DFT results

Within PET-MAD-S 1.6 (machine-learned potential), Ag$_{2}$LuGaSe$_{2}$Te$_{2}$ in C2 is found to have a volume of 29.8 Å³ per atom.

Ta2WV in P4/mmm was studied in r2SCAN, where its volume equals 16.3 Å³ per atom.

SnGe$_{3}$S$_{4}$ in Pm (-1.2% biaxial strain in the (001) plane) was studied in r2SCAN+rVV10, where its volume equals 21.5 Å³ per atom.

Na$_{3}$Ba$_{3}$P$_{2}$Sb in P-62m was studied in PBEsol, where its volume equals 29.4 Å³ per atom.

Within HSE06, La2Sn2S3OCl2 in Pm is found to have a volume of 29.9 Å³ per atom.

ScMoN$_{3}$ in Ama2 (+3% biaxial strain in the (100) plane) was studied in MACE-MPA-0 (machine-learned potential), where its volume equals 13.8 Å³ per atom.

Within HSE06, CsRbKAt$_{3}$ in C2/m is found to have a volume of 55.9 Å³ per atom.

Within HSE06+D3(BJ), SbSeCl in C2/m is found to have a volume of 25.8 Å³ per atom.